{"formula": "In2TeO6", "sg": "P321, #150", "xc": "DFT (r2SCAN)", "in-plane electron effective mass m*_ab [m0]": 0.24, "m_e*[001] [m0]": 0.26}
{"formula": "K2HgNpCl6", "sg": "R3, #146", "xc": "r2SCAN+rVV10", "in-plane electron effective mass m*_ab [m0]": 42, "m_e*[001] [m0]": 39}
{"formula": "ScTaO4", "sg": "C2/c", "xc": "DFT (r2SCAN)", "electron effective mass along a direction 11° from [001] [m0]": 0.92, "effective mass of conduction electrons along a direction inclined 11° to the reciprocal lattice vector a* [m0]": 1.5, "b-axis electron effective mass [m0]": 3.1}
{"formula": "Rb2KTlCl4", "sg": "P2/m, #10", "xc": "r2SCAN+rVV10", "b-axis electron effective mass [m0]": 0.50, "electron mass 14° off the ab-plane normal [m0]": 0.67, "electron m* at 14° relative to the a axis [m0]": 1.3}
{"formula": "C20H11ClN2O2", "sg": "P-1, #2", "xc": "r2SCAN+rVV10", "effective electron mass along a direction 4° from [010] [m0]": 1.5, "electron mass 5° off the ab-plane normal [m0]": 7.3, "effective mass of conduction electrons along a direction inclined 4° to the reciprocal lattice vector a* [m0]": 15}
{"formula": "Sr6Co4O13", "sg": "C2/m", "xc": "r2SCAN+U", "b-axis electron effective mass [m0]": 1.8, "electron effective mass along a direction 13° from [001] [m0]": 38}
{"formula": "C6H4F2O", "sg": "P212121, #19", "xc": "r2SCAN+rVV10", "electron effective mass along a [m0]": 2.0, "b-axis electron effective mass [m0]": 5.3}
{"formula": "Cs2B4O5(OH)4·H2O", "sg": "P-1", "xc": "DFT (r2SCAN)", "electron effective mass at 19° from [011] [m0]": 0.54, "electron m* at 8° relative to the a axis [m0]": 0.56, "electron effective mass at 18° from [01−1] [m0]": 0.61}
{"formula": "K3Pa2UN6", "sg": "C2/m, #12", "xc": "DFT (r2SCAN)", "b-axis electron effective mass [m0]": 6.5, "electron effective mass along a [m0]": 6.5, "conduction-band effective mass normal to the (001) plane [m0]": 44}
{"formula": "Cu2CdGeSe3S", "sg": "Cm, #8", "xc": "DFT (r2SCAN)", "electron mass 13° off the ab-plane normal [m0]": 0.072, "b-axis electron effective mass [m0]": 0.088, "electron m* at 13° relative to the a axis [m0]": 0.090}
{"formula": "NiRuSbO6", "sg": "P-31c, #163", "xc": "r2SCAN+U", "in-plane electron effective mass m*_ab [m0]": 2.1, "m_e*[001] [m0]": 14}
{"formula": "Cs2CuF8", "sg": "C2/m, #12", "xc": "DFT (r2SCAN)", "b-axis electron effective mass [m0]": 2.1, "m_e*[001] [m0]": 3.1}